Within r2SCAN, a Cl substitutional on S in CuIn₂AsS₂ (space group #119) (1 in 10) is found to have a substitution energy of 0.50 eV.